First-principles data

When Ru2PAs (Pmc2_1, orthorhombic) is calculated with vdW-DF-cx (remark: doubtful: it includes the strain energy of another functional's geometry), the ΔHf is -0.34 eV/atom.
When Cu2ScPS2 (I4/mmm, tetragonal) is calculated with PET-OMat-S (machine-learned potential), the ΔHf is -0.50 eV/atom.
We ran LDA on VLi6Br4Cl4 (I4/mmm, tetragonal) and found that its ΔHf is -1.74 eV/atom.
We ran LDA on elpasolite ScKCs2Cl6 (Fm-3m, cubic) (remark: doubtful: it includes the strain energy of another functional's geometry) and found that its ΔHf is -2.33 eV/atom.
When TaN (P-62m, hexagonal) is calculated with PBE (remark: doubtful: it includes the strain energy of another functional's geometry), the ΔHf is -1.37 eV/atom. As measured, TaN (hexagonal) has a formation enthalpy of -251 kJ/mol (298 K).
We ran rSCAN on Sb4SeS2Te3 (Cm, monoclinic) (remark: doubtful: it includes the strain energy of another functional's geometry) and found that its ΔHf is 0.08 eV/atom.
We ran r2SCAN on BiSc2O4Br (P4/mmm, tetragonal) (remark: doubtful: it includes the strain energy of another functional's geometry) and found that its ΔHf is -2.64 eV/atom.
We ran PBE on AuGe2 (Fm-3m, cubic) (remark: doubtful: it includes the strain energy of another functional's geometry) and found that its ΔHf is 0.10 eV/atom.